Formula; Space group; System; Method; Remark; Result
Mo0.75V0.25O2; P42/mnm; random alloy; r2SCAN+U; -; "mean sizes of spin moments in atomic spheres (Mo) 1.17 μB; mean sizes of spin moments in atomic spheres (V) 1.09 μB; mean sizes of spin moments in atomic spheres (O) 0.06 μB"
anatase TiO2; I41/amd; interstitial Ag; r2SCAN with HSE06 band edges; further charges may be stable; emission width at 300 K (hole capture at charge +1) 0.61 eV